HSE06 gives CaNiO in P4<sub>2</sub>/mmc a computed bandgap energy of 0.00 eV.

HSE12s predicts that the (100) surface of BaIrRhB<sub>2</sub> in I-4m2 (thickness t = 3.9 Å) (remark: doubtful) has a DOS within ~0.2 eV of E<sub>F</sub> of 0.519 states/eV per atom.

r2SCAN+D3(BJ) predicts that Sb<sub>As</sub><sup>0</sup> in Sb<sub>3</sub>AsTe<sub>3</sub> in C2/m (42 atoms per supercell) has a DOS within ~0.4 eV of E<sub>F</sub> of 0.154 states/eV per atom.

PBEsol gives the (010) surface of TiMo<sub>3</sub> in Cmmm (thickness t = 4.5 Å) (remark: doubtful) a DOS within ~0.2 eV of E<sub>F</sub> of 1.297 states/eV per atom.